{"compound": "monoclinic Sr2FeN2", "space_group": "C2/m", "method": "r²SCAN", "hull distance [meV per atom]": 14, "atomization energy per atom [eV/atom]": 4.30, "mass per unit volume [g/cm3]": 4.70}
{"compound": "triclinic K2CaV2O7", "space_group": "P-1", "method": "r²SCAN", "hull distance [meV per atom]": 0.0, "atomization energy per atom [eV/atom]": 5.50, "mass per unit volume [g/cm3]": 2.87}
{"compound": "tetragonal LaCuAl6", "space_group": "P4/mmm", "method": "r²SCAN", "ħω_p [eV]": 3.74, "rms electron group velocity at E_F [×10⁵ m/s]": 6.42, "product of resistivity and mean free path [×10⁻¹⁶ Ω m²]": 24.8, "ħω_p,min [eV]": 3.16, "maximum plasma frequency [eV]": 3.99, "resistivity scaling figure of merit ρλ for the best axis [×10⁻¹⁶ Ω m²]": 22.5}
{"compound": "monoclinic AgAu3Al", "space_group": "P2_1/c", "method": "r²SCAN", "DOS at the Fermi level [per eV per atom]": 0.28}
{"compound": "triclinic Li4CoO4", "space_group": "P-1", "method": "r2SCAN+U", "electron DOS effective mass [m_e]": 17, "N_C (300 K) [per cm³]": 1.7e+21, "energy separation to the next conduction band of the same spin [eV]": 0.02, "hole mass [m_e]": 7.0, "valence-band density-of-states effective mass [m_e]": 8.6, "valence band effective density of states N_v at 300 K [per cm³]": 6.3e+20}
{"compound": "triclinic In(IO3)2(OH)·H2O", "space_group": "P-1", "method": "r2SCAN+rVV10", "B/G": 1.56, "longitudinal sound velocity [km/s]": 3.53, "transverse speed of sound [km/s]": 2.08, "average sound speed v_avg [km/s]": 2.30, "Debye temperature [K]": 296, "minimum lattice thermal conductivity [W/m·K]": 0.80}
{"compound": "monoclinic RbPb2MoF8", "space_group": "P2/m", "method": "r2SCAN+U shifted to the HSE06 gap", "refractive index at 589 nm in a direction 34° from the a axis": 1.74, "n(589 nm) at 41° from c": 1.78, "refractive index n along [010] at λ = 589 nm": 1.78}
{"compound": "tetragonal CaAgZnSi2", "space_group": "I-4m2", "method": "r²SCAN", "NN Si–Si separation [angstrom]": 2.31, "d_NN(Ag–Si) [angstrom]": 2.56, "d_NN(Zn–Si) [angstrom]": 2.56, "d_NN(Ca–Si) [angstrom]": 3.18}